Calculated properties

Q: What does DFT (PBEsol) give for Ti3PtCo2 (P4/mmm)?
A: The lowest Γ-point phonon frequency excluding acoustic modes (imaginary reported as negative) is 68.30 cm^-1.

Task: estimate the r2SCAN meta-GGA result for Cs2RbKF4 (P2/m, monoclinic) (on the lattice of Cs2RbTlF4).
Answer: lowest Γ-point phonon frequency excluding acoustic modes (imaginary reported as negative) 44.20 cm^-1

Q: What does r2SCAN meta-GGA give for Ga4SbAsBi2 (I-4)?
A: The lowest Γ-point phonon frequency excluding acoustic modes (imaginary reported as negative) is 46.71 cm^-1.

Q: What does DFT (PBEsol) give for CsScGeBr6 (P312, trigonal) (at 4 GPa)?
A: The lowest Γ-point phonon frequency excluding acoustic modes (imaginary reported as negative) is -36.06 cm^-1, the average electronic part of the relative permittivity is 4.654 and the n_avg (long-wavelength limit, mean over directions) is 2.157.

Q: What does r2SCAN meta-GGA give for Sn6SiC (P3m1)?
A: The lowest Γ-point phonon frequency excluding acoustic modes (imaginary reported as negative) is 28.75 cm^-1.

Q: What does DFT (PBEsol) give for ScMoSnN (P-6m2, hexagonal)?
A: The lowest Γ-point phonon frequency excluding acoustic modes (imaginary reported as negative) is 68.33 cm^-1, the phonon resistivity ρph perpendicular to c at T = 300 K is 19.01 μΩ·cm, the ρc (phonon-limited, 300 K) is 564.8 μΩ·cm, the λep is 0.445 and the electron mean free path (EMFP) at 300 K is 8.184 nm.

Q: What does SevenNet-0 (machine-learned potential) give for InB4N5 (Imm2, orthorhombic)?
A: The lowest Γ-point phonon frequency excluding acoustic modes (imaginary reported as negative) is 124.4 cm^-1.

Task: estimate the r2SCAN meta-GGA result for Ta2O5 (Pbam, orthorhombic).
Answer: lowest Γ-point phonon frequency excluding acoustic modes (imaginary reported as negative) 45.94 cm^-1, lattice thermal conductivity at 300 K, averaged over x, y and z 3.307 W/(m·K) and average lattice thermal conductivity of the isotopically pure crystal at 300 K 3.309 W/(m·K)
Experimentally, Ta2O5 (phase not stated) has a thermal conductivity of 0.12 W/(m K) (cross-plane, 0.5-2.0 um sputtered film on silicon).

Q: What does DFT (PBEsol) give for Ti4C5 (I4/m, tetragonal) (on the lattice of Ti4N5)?
A: The lowest Γ-point phonon frequency excluding acoustic modes (imaginary reported as negative) is 212.9 cm^-1.

Task: estimate the r2SCAN meta-GGA result for AgCuS (P63/mmc, hexagonal) (on the lattice of NaCuS).
Answer: lowest Γ-point phonon frequency excluding acoustic modes (imaginary reported as negative) -39.80 cm^-1

Q: What does PET-MAD-S 1.6 (machine-learned potential) give for TiTaAgC (R3m, rhombohedral)?
A: The lowest Γ-point phonon frequency excluding acoustic modes (imaginary reported as negative) is 67.70 cm^-1.

Q: What does HSE06 hybrid DFT give for MoNi5 (Cmmm, orthorhombic)?
A: The lowest Γ-point phonon frequency excluding acoustic modes (imaginary reported as negative) is 158.6 cm^-1.

Task: estimate the non-SCC DFTB (tight binding) result for 15R-SiC (R3m, rhombohedral).
Answer: lowest Γ-point phonon frequency excluding acoustic modes (imaginary reported as negative) 171.8 cm^-1

Q: What does SevenNet-0 (machine-learned potential) give for open-framework Si (Si24) (+1.12% shear strain between [010] and [001])?
A: The lowest Γ-point phonon frequency excluding acoustic modes (imaginary reported as negative) is 53.08 cm^-1.

Q: What does r2SCAN meta-GGA give for Y5InN6 (P2/m) (+0.8% biaxial strain in the (010) plane)?
A: The lowest Γ-point phonon frequency excluding acoustic modes (imaginary reported as negative) is 81.23 cm^-1.

Q: What does r2SCAN meta-GGA give for SnSSe (I41md, tetragonal)?
A: The lowest Γ-point phonon frequency excluding acoustic modes (imaginary reported as negative) is 56.11 cm^-1, the lattice thermal conductivity at 300 K, averaged over x, y and z is 4.359 W/(m·K), the lattice thermal conductivity κ⊥ (normal to c) at 300 K is 4.386 W/(m·K), the c-axis phonon thermal conductivity κph at T = 300 K is 4.305 W/(m·K) and the average lattice thermal conductivity of the isotopically pure crystal at 300 K is 4.416 W/(m·K).

Task: estimate the r2SCAN meta-GGA result for InAl5N6 (P3m1).
Answer: lowest Γ-point phonon frequency excluding acoustic modes (imaginary reported as negative) 78.91 cm^-1, lattice thermal conductivity at 300 K, averaged over x, y and z 106.1 W/(m·K), lattice thermal conductivity κ⊥ (normal to c) at 300 K 142.5 W/(m·K) and average lattice thermal conductivity of the isotopically pure crystal at 300 K 106.5 W/(m·K)

Q: What does HSE06+D3(BJ) give for AsNS2F6 (C2/m) (at 1 GPa)?
A: The lowest Γ-point phonon frequency excluding acoustic modes (imaginary reported as negative) is 59.99 cm^-1.

Task: estimate the r2SCAN meta-GGA result for TiCo3B (Pm-3m) (on the lattice of ZrCo3B) (remark: doubtful).
Answer: lowest Γ-point phonon frequency excluding acoustic modes (imaginary reported as negative) 126.8 cm^-1

Q: What does PET-OMAD-S (machine-learned potential) give for stannite Cu2CdSiTe4 (I-42m) (+0.5% biaxial strain in the (001) plane)?
A: The lowest Γ-point phonon frequency excluding acoustic modes (imaginary reported as negative) is 40.91 cm^-1.

Task: estimate the DFT-LDA result for SnTi2O (Cmmm).
Answer: lowest Γ-point phonon frequency excluding acoustic modes (imaginary reported as negative) 96.07 cm^-1

Q: What does DFT (PBEsol) give for BaZnAsH (P4/nmm, tetragonal)?
A: The lowest Γ-point phonon frequency excluding acoustic modes (imaginary reported as negative) is 57.61 cm^-1.

Task: estimate the r2SCAN meta-GGA result for Cu4ZrS4 (I-42m, tetragonal) (+1.6% biaxial strain in the (110) plane, other dimensions held).
Answer: lowest Γ-point phonon frequency excluding acoustic modes (imaginary reported as negative) 53.72 cm^-1, average electronic part of the relative permittivity 7.894 and n_avg (long-wavelength limit, mean over directions) 2.810

Task: estimate the r2SCAN meta-GGA result for AuSn (Pnma).
Answer: lowest Γ-point phonon frequency excluding acoustic modes (imaginary reported as negative) 33.68 cm^-1